Simulation summary

According to Boltzmann equation in PET-MAD, on a structure that the potential relaxed and DFT didn't, Be3GePN5 (Cm, monoclinic) (temperature: 300) has a mean lattice thermal conductivity at 300 K by the Boltzmann equation in a learned potential of 64.06 W/(m K), a lattice thermal conductivity in its best direction at 300 K by the Boltzmann equation in a learned potential of 111.33 W/(m K), a lattice thermal conductivity in its worst direction at 300 K by the Boltzmann equation in a learned potential of 36.89 W/(m K), a ratio of the best direction's lattice thermal conductivity to the worst's at 300 K by the Boltzmann equation in a learned potential of 3.02, a mean lattice thermal conductivity with one isotope of each element at 300 K by the Boltzmann equation in a learned potential of 70.63 W/(m K) and a mean width of the phonons, as a share of their frequency, at 300 K by the Boltzmann equation in a learned potential of 0.31 %.
At the HSE06 level, Pd2LiNa3C8 (Pm, monoclinic) shows a net moment of 0.00 μB per atom.
At the Boltzmann equation in r2SCAN+U, with Sr's mass set to 137.3 level, Mn4Sr7O15 (P21/c, monoclinic) (temperature: 300, mass of: Sr, mass: 137.3) (remark: without scattering by spins) shows a lattice thermal conductivity along b at 300 K by the Boltzmann equation in r2SCAN+U, with one element's mass changed of 1.46 W/(m K) and a lattice thermal conductivity along c at 300 K by the Boltzmann equation in r2SCAN+U, with one element's mass changed of 1.54 W/(m K).
According to an optimally tuned hybrid with spin-orbit coupling, Be5Te4S (Cc) has a theoretical band gap of 3.30 eV.
According to r2SCAN, half-Heusler NbIrGe (F-43m) has a shear modulus of 84 GPa and a Young's modulus of 222 GPa.
At the r2SCAN level, RuPbBa3O6 (R-3c, rhombohedral) shows a net moment of 0.00 μB per atom.
According to r2SCAN, TaHfN2 (R-3m, rhombohedral) has a density of 14.53 g/cm³, an energy above competing phases of 197 meV/atom, a cohesive energy of 7.42 eV/atom and a states at Fermi level of 0.32 per eV per atom.
At the r2SCAN level, Al5ScN5 (P3m1, trigonal) shows an energy of formation of -1.54 eV per atom.